Li<sub>2</sub>AgPS<sub>4</sub> (I-42m) by optPBE-vdW -> formation energy -0.82 eV per atom
Ga2AlPAs2 (Imm2) by evGW@r2SCAN -> calculated smallest valence-to-conduction band gap at the same k-point 2.326 eV